DFT results

Formula	Case	Theory	Remark	Result
amorphous In-Zn mixed oxide with a molar In-to-Zn ratio of 2:1	In atom (bonded to 6 O at 2.11 to 2.55 Å), undefected host, quenched structure no. 3	HSE06 on r2SCAN geometries	such values missed their lab check, which had only other elements; a learned potential made the glass	¹¹⁵In nuclear quadrupole coupling constant (C_Q) -225 MHz
amorphous mixed oxide of indium, gallium and zinc in the atomic proportions 2:1:3	In atom (bonded to 6 O at 2.13 to 2.36 Å), undefected host, quenched structure no. 3	r2SCAN	such values missed their lab check, which had only other elements; a learned potential made the glass; the sign means little, as η is near 1	¹¹⁵In nuclear quadrupole coupling constant (C_Q) 116 MHz; ηQ 0.97
amorphous mixed oxide of indium, gallium and zinc in the atomic proportions 2:3:1	In atom (bonded to 5 O; 3.28 Å from the defect) at an O vacancy (charge 0; the missing O was bonded to 1 In, 1 Ga and 1 Zn; nearest metals In at 1.8 Å, Ga at 2.0 Å, Zn at 2.2 Å, In at 3.3 Å and In at 3.5 Å)	LAK on r2SCAN geometries	such values missed their lab check, which had only other elements; a learned potential made the glass; includes a lasting rearrangement of the glass; the sign means little, as η is near 1	¹¹⁵In nuclear quadrupole coupling constant (C_Q) -129 MHz
amorphous In-Zn mixed oxide with a molar In-to-Zn ratio of 1:2	In atom (bonded to 5 O; 2.75 Å from the defect) at an O vacancy (charge +2; the missing O was bonded to 1 In and 3 Zn; nearest metals Zn at 2.5 Å, In at 2.8 Å, Zn at 2.9 Å, Zn at 3.0 Å and Zn at 3.1 Å)	r2SCAN	such values missed their lab check, which had only other elements; a learned potential made the glass; the sign means little, as η is near 1	¹¹⁵In nuclear quadrupole coupling constant (C_Q) 190 MHz; ηQ 0.98
amorphous mixed oxide of indium, gallium and zinc in the atomic proportions 4:1:1	In atom (bonded to 6 O; 3.58 Å from the defect) at an O vacancy (charge +2; the missing O was bonded to 3 In and 1 Ga; nearest metals Ga at 2.3 Å, In at 2.6 Å, In at 2.6 Å, In at 2.6 Å and Zn at 2.7 Å)	LAK on r2SCAN geometries	such values missed their lab check, which had only other elements; a learned potential made the glass	¹¹⁵In nuclear quadrupole coupling constant (C_Q) 219 MHz
amorphous In-Ga mixed oxide with a molar In-to-Ga ratio of 3:1	In atom (bonded to 6 O at 2.15 to 2.24 Å), undefected host, quenched structure no. 6	r2SCAN	such values missed their lab check, which had only other elements; a learned potential made the glass	¹¹⁵In nuclear quadrupole coupling constant (C_Q) 135 MHz; ηQ 0.23
a-In₂O₃	In atom (bonded to 6 O at 2.06 to 2.29 Å), undefected host, quenched structure no. 6	HSE06 on r2SCAN geometries	such values missed their lab check, which had only other elements; a learned potential made the glass	¹¹⁵In nuclear quadrupole coupling constant (C_Q) 164 MHz
amorphous mixed oxide of indium, gallium and zinc in the atomic proportions 2:1:2	In atom (bonded to 5 O; 3.29 Å from the defect) at an O vacancy holding two H (charge +2; as one H on metal and a hydroxyl; the missing O was bonded to 1 In, 1 Ga and 1 Zn; nearest metals Ga at 1.7 Å, In at 2.3 Å, Zn at 2.4 Å, In at 3.3 Å and Zn at 3.4 Å)	r2SCAN	such values missed their lab check, which had only other elements; a learned potential made the glass	¹¹⁵In nuclear quadrupole coupling constant (C_Q) 101 MHz; ηQ 0.87